First-principles data

| compound | space group | system | method | result |
|---|---|---|---|---|
| Ti4GaGeN2 | P-6m2 | - | PBEsol | cell volume per atom 12.6 Å³ per atom |
| Zr2WGe2Si4 | C222 | on the lattice of Ta2WGe2Si4 | PBEsol | electron-phonon coupling strength λ 0.223; mean free path of electrons at room temperature 16.57 nm |
| Cd5ZnTe6 | P3m1 | - | optB86b-vdW+U | computed E_g^dir 0.591 eV |
| Pt7Ga | Fm-3m | - | PBEsol | minimum optical phonon frequency ω_min at the Γ point (imaginary modes negative) 46.37 cm^-1; electron-phonon coupling strength λ 0.485; mean free path of electrons at room temperature 3.748 nm |
| ordered PtS0.5SeTe0.5 | P3m1 | - | optB88-vdW | minimum optical phonon frequency ω_min at the Γ point (imaginary modes negative) 31.13 cm^-1 |
| ordered Hf0.5Zr1.5NiGa3 | R3m | - | SevenNet-0 (machine-learned potential) | bulk modulus B_0 138 GPa |
| inverse Heusler Ti2CoSi | - | - | PBEsol | minimum optical phonon frequency ω_min at the Γ point (imaginary modes negative) 210.0 cm^-1 |
| ordered Ga0.5Al0.5Se | Pnma | - | PBEsol | cell volume per atom 23.3 Å³ per atom |
| ordered Ge0.5Si2.5C | Pmm2 | +1.2% uniaxial strain along [100] | HISS | cell volume per atom 14.7 Å³ per atom |
| Cu3AsSe4 | P-43m | at 1 GPa | rMS-RPBEl | density of electronic states g(E) within roughly 0.2 eV on either side of the Fermi level 0.379 states/eV per atom |
| Hf2N2S | P-3m1 | +2.25% uniaxial strain along [0001] | r2SCAN | average lateral strain -0.468 % |
| ordered In0.4Al0.6P | I-4m2 | at 3 GPa | HSE06 | computed E_gap 1.99 eV |